Sc4AlInN6 (Pm) by DFT-r2SCAN (remark: doubtful) → relative permittivity ε<sub>r</sub> (electronic contribution, averaged over directions) 8.044
wurtzite GaP (P63mc), +0.75% biaxial strain in the (0001) plane by DFT-PBEsol (remark: doubtful) → relative permittivity ε<sub>r</sub> (electronic contribution, averaged over directions) 10.46, n<sub>avg</sub> (long-wavelength limit, mean over directions) 3.234 [measured: unstrained GaP (F-43m): electronic permittivity 9.1 (optical dielectric constant); unstrained GaP (zincblende, F-43m): refractive index 3.452 (300 K)]